{"formula": "RuO4 adsorbed on a bare AlN(10-10) slab", "case": "1.08 intact molecules per nm²", "xc": "r2SCAN+rVV10", "remark": "partly dissociated, with a bond stretched by over 18%; the gap nearly closes, so it's sensitive to the cell and method", "minimum Ru-N distance between adsorbate Ru and surface N [angstrom]": 1.94, "minimum O-Al distance between adsorbate O and surface Al [angstrom]": 1.79, "minimum O-N distance between adsorbate O and surface N [angstrom]": 1.50, "maximum change in Ru–O bond length upon adsorption [angstrom]": 0.359}